Calculated properties

RPBE run on Pt3Ag2B in Cmcm, slab: large (remark: −3.56 eV on another face) finished: difference in adsorption energies ΔΔE_ads(OH − OOH) at the RPBE level = -3.26 eV